{"compound": "amorphous Ga-Zn-O with Ga:Zn = 1:1", "system": "O atom (bonded to 1 Ga and 2 Zn; to 1 Ga and 3 Zn without the defect; 2.81 Å from the defect) at an O vacancy (charge 0; the missing O was bonded to 2 Ga and 1 Zn; nearest metals Zn at 1.4 Å, Ga at 1.7 Å, Ga at 3.0 Å, Ga at 3.1 Å and Ga at 3.4 Å)", "method": "r2SCAN", "remark": "such values missed their lab check; a learned potential made the glass", "quadrupole coupling C_Q of ¹⁷O [MHz]": -2.90, "field-gradient asymmetry η": 0.81}
{"compound": "ordered Ga0.875Al0.125As", "space_group": "F-43m, no. 216", "system": "W_i, ordered alloy, chemical potentials referenced to the elemental phases", "method": "r²SCAN with HSE06 band edges", "remark": "a lower state may be missing; not checked against measurements", "formation energy with Fermi level in mid gap [eV]": 4.81, "most stable charge with Fermi level in mid gap [e]": 1}